Calculated properties

cubic CoSi₂(111) grown on SnSe(111) (Cmcm); r2SCAN+rVV10; shortest interfacial contact distance 2.34 angstrom; dipole-induced potential shift at the interface 0.73 eV
cubic HfN(100) grown on cubic Lu₂O₃(100); r2SCAN+rVV10; shortest interfacial contact distance 2.02 angstrom; dipole-induced potential shift at the interface 0.77 eV